DFT results

trirutile-type Ta2MgO6, -0.8% strain applied along the [001] axis by DFT (PBEsol) (remark: doubtful) → hole mass (harmonic mean over directions) 1.994 m_e
Zn3BeS4 (P3m1), ε_biax = +2% in the (11-20) plane, all other strains zero by r2SCAN meta-GGA → hole mass (harmonic mean over directions) 0.555 m_e, energy relative to the unstrained cell 8.287 meV/atom, mean in-plane stress, positive in tension 3.653 GPa
InY4N5 (R-3m) by r2SCAN meta-GGA → hole mass (harmonic mean over directions) 0.473 m_e
AuNaO (Cmme) by revPBE (remark: doubtful) → hole mass (harmonic mean over directions) 1.738 m_e
Mg2ZnO3 (I4/mmm) by optB88-vdW → hole mass (harmonic mean over directions) 0.906 m_e
Al2InP3 (P3m1) by r2SCAN meta-GGA → hole mass (harmonic mean over directions) 0.329 m_e
Zn3LuPAs2 (P-6m2), +1% strain applied along the [0001] axis by rev-vdW-DF2 → hole mass (harmonic mean over directions) 0.112 m_e, energy relative to the unstrained cell 1.086 meV/atom, uniaxial stress, positive in tension 1.345 GPa
CaTi2GeO6 (Fm-3m) by DFT-LDA (remark: doubtful) → hole mass (harmonic mean over directions) 1.242 m_e